{"compound": "zirconium mononitride", "space_group": "P63/mmc", "system": "start: r²SCAN", "method": "G0W0 from r2SCAN", "G0W0 quasiparticle weight at the Fermi level (r2SCAN starting point)": 0.72, "reduction in band dispersion at EF by G₀W₀ corrections to r²SCAN [%]": 0.00, "r2SCAN+G0W0 occupied QP bandwidth [eV]": 7.75}
{"compound": "Ba2TiTaO6", "space_group": "Fm-3m", "system": "start: r²SCAN", "method": "G0W0 from r2SCAN", "G0W0 quasiparticle weight at the Fermi level (r2SCAN starting point)": 0.58, "reduction in band dispersion at EF by G₀W₀ corrections to r²SCAN [%]": 5, "r2SCAN+G0W0 occupied QP bandwidth [eV]": 0.57}
{"compound": "CaLaSe2", "space_group": "P4/mmm", "system": "start: r²SCAN", "method": "G0W0 from r2SCAN", "G0W0 quasiparticle weight at the Fermi level (r2SCAN starting point)": 0.66, "reduction in band dispersion at EF by G₀W₀ corrections to r²SCAN [%]": -55, "r2SCAN+G0W0 occupied QP bandwidth [eV]": 1.72}
{"compound": "Hf2CN", "space_group": "P4/mmm", "system": "start: r²SCAN", "method": "G0W0 from r2SCAN", "G0W0 quasiparticle weight at the Fermi level (r2SCAN starting point)": 0.75, "reduction in band dispersion at EF by G₀W₀ corrections to r²SCAN [%]": -5, "r2SCAN+G0W0 occupied QP bandwidth [eV]": 8.47}